ordered Zn0.625Hg0.375S in P3m1
functional: Stillinger-Weber (force field)
remark: without LO-TO splitting
top optical phonon: 456 cm⁻¹

Sn2PtS3Te3 in P3m1
functional: rVV10
remark: without LO-TO splitting
top optical phonon: 275 cm⁻¹

ZnPbAsSb in Cc, constrained to the ZnSnAsSb lattice
functional: r2SCAN
remark: without LO-TO splitting
top optical phonon: 252 cm⁻¹

Y4Al2O in I4/mmm
functional: PBEsol
remark: without LO-TO splitting
top optical phonon: 457 cm⁻¹

ordered InSbS1.5Se1.5 in R3m, (0001) biaxial strain, ε = +1%
functional: rVV10
remark: without LO-TO splitting
top optical phonon: 248 cm⁻¹

CaAu2AgZn2 in P-3m1, (0001) biaxial strain, ε = -3%
functional: r2SCAN
remark: without LO-TO splitting
top optical phonon: 206 cm⁻¹

RhSn2 in I4/mcm, +3% equibiaxial strain in (110), other strain components zero
functional: MACE-MPA-0 (machine-learned potential)
remark: without LO-TO splitting
top optical phonon: 129 cm⁻¹

wurtzite-kesterite CZSiS, (001) biaxial strain, ε = -1.5%
functional: PBEsol
remark: without LO-TO splitting
top optical phonon: 518 cm⁻¹

γ-titanium monoaluminide, uniaxial strain ε = -2% along [001]
functional: HSE06
remark: without LO-TO splitting
top optical phonon: 311 cm⁻¹

MoRhCu2 in P4/mmm
functional: PBEsol
remark: without LO-TO splitting
top optical phonon: 244 cm⁻¹

ZnPdP in F-43m
functional: HSE12s
remark: without LO-TO splitting
top optical phonon: 216 cm⁻¹

ZnN6 in P21/c, uniaxial strain ε = +1.5% along [010]
functional: r2SCAN+D3(BJ)
remark: without LO-TO splitting
top optical phonon: 2280 cm⁻¹

SrZn2SiAs in I4mm
functional: HSE06
remark: without LO-TO splitting
top optical phonon: 277 cm⁻¹

Sn6Si3Ge in R3m
functional: GFN1-xTB (tight binding)
remark: without LO-TO splitting
top optical phonon: 373 cm⁻¹

c-trizirconium tetranitride, (001) biaxial strain, ε = -1%
functional: Hartree-Fock
remark: without LO-TO splitting
top optical phonon: 771 cm⁻¹

Ti3Ge in Pm-3m
functional: PBEsol
remark: without LO-TO splitting
top optical phonon: 245 cm⁻¹

W2Ru3Ir3 in Amm2
functional: PET-OMAD-S (machine-learned potential)
remark: without LO-TO splitting
top optical phonon: 251 cm⁻¹

TlAlPAs in R3m, constrained to the InAlPAs lattice
functional: r2SCAN
remark: without LO-TO splitting
top optical phonon: 448 cm⁻¹

ordered In0.2Al0.8As0.4Sb0.6 in Cm
functional: PBEsol
remark: without LO-TO splitting
top optical phonon: 340 cm⁻¹

FeSi2 in Fm-3m, +1% biaxial strain in the (111) plane, other dimensions held
functional: r2SCAN
remark: without LO-TO splitting
top optical phonon: 312 cm⁻¹

CdZnSSe in P3m1, -1.6% biaxial strain in the (0001) plane
functional: PBEsol
remark: without LO-TO splitting
top optical phonon: 334 cm⁻¹

LuPtP in P-6m2, on the lattice of YPtP
functional: PET-OMAD-S (machine-learned potential)
remark: without LO-TO splitting
top optical phonon: 320 cm⁻¹

AuAgSb4 in P2/m
functional: HSE06
remark: without LO-TO splitting
top optical phonon: 140 cm⁻¹

Ni2SnSb in P-6m2
functional: PET-OMat-S (machine-learned potential)
remark: without LO-TO splitting
top optical phonon: 269 cm⁻¹